Simulation summary

[DFT (r2SCAN)] NaSr3SbO6 (No. 167): net moment = 0.00 μB per atom
[r2SCAN+U+rVV10] Cu2Si2O5 (No. 37): net moment = 0.00 μB per atom
[r2SCAN+rVV10] Zr5Bi3S (P63/mcm): net moment = 0.00 μB per atom
[DFT (r2SCAN)] Ni4GeSi (No. 62): net moment = 0.00 μB per atom
[PBE0] calcium magnesium orthosilicate olivine: net moment = 0.00 μB per atom
[DFT (r2SCAN)] CsY3Al4Te2 (No. 187): net moment = 0.00 μB per atom
[DFT (r2SCAN)] lithium hydrogen fluoride (LiHF2) (No. 166): net moment = 0.00 μB per atom
[DFT (r2SCAN)] CdZn2As2 (P42/nmc): net moment = 0.00 μB per atom